Computed values

[LDA] Sc3Ga2Al3N8 in Pm, no. 6: average electron effective mass = 0.31 mₑ